First-principles data

[HSE06 ΔSCF on r2SCAN+rVV10 geometries] amorphous InGaZnO4 with 6.9 OH per nm², surface Ga atom (bonded to 4 O; 1.6 Å below the adsorbate-free surface's top heavy atom) beside the adsorbed product of the step O-ZnEt* + H2O → O-Zn(OH)* + C2H6 (earlier: ZnEt2 binds at O-H and loses Et as C2H6), coverage 0.86 per nm² (remark: its lab check passed, but had no case like this; one small patch, and a learned potential made the glass; the surface is metastable, as it has a lower form; the product may have lower forms): Ga 2p3/2 BE shift from the substrate signal = 0.55 eV